| crystal | case | method | remark | result |
|---|---|---|---|---|
| otherwise H-passivated Si(001)-2×1 surface with Ge as the topmost atomic layer | reaction SnH2* → Sn* + H2(g) (elimination from an adsorbed fragment; the group's H leaves with one of its own H atoms) bridging neighbouring atoms of two dimers in one row (Ge and Ge), 2.36 nm² cell | transition-state theory on RPBE//r²SCAN+rVV10 | not checked against measurements | log10 of the rate constant in s⁻¹ at 400 °C 2.8; log10 of the rate constant in s⁻¹ at 600 °C 5.2; log10 of the rate constant in s⁻¹ at 800 °C 6.8; log10 of the rate constant in s⁻¹ at 1000 °C 7.9 |
| α-cristobalite SiO2(101) surface with a single-silanol density of 4.9 nm⁻² | reaction O-MoCl4* + MeOH → O-MoCl3(OMe)* + HCl (co-reactant's ligand exchange; following O-H* + MoCl5 → O-MoCl4* + HCl; the grafted Mo is bonded to one O of the surface), 1.63 nm² cell | transition-state theory on HSE06-D3(BJ)//r²SCAN+rVV10 | r2SCAN+rVV10 missed its lab check on barriers; the products lie above the transition state; the saddle may be that of another motion | log10 of the surface reaction rate constant in s⁻¹, starting from the adsorbed state, at 400 °C 7.5 |
| Si(100) 2×1 with both atoms of every dimer bearing one H | etch step (*Si)SiF3 + HF(g) + HF(g) → *SiH + HF(g) + SiF4(g) (HF breaking the last Si-Si back bond, with a second HF as the proton's relay; once the site has reacted with 2 HF), 1.18 nm² cell | transition-state theory on r²SCAN+rVV10 | this method missed its lab check on barriers | log10 of the surface reaction rate constant in s⁻¹ at 25 °C, from the adsorbed state -12.1; log10 of the surface reaction rate constant in s⁻¹ at 250 °C, from the adsorbed state -1.8; log10 of the surface reaction rate constant in s⁻¹ at 600 °C, from the adsorbed state 3.7 |